Formula; Symmetry; Functional; Shear modulus G [GPa]; Elastic modulus [GPa]
NbBeSi; P4/nmm; r²SCAN; 104; 259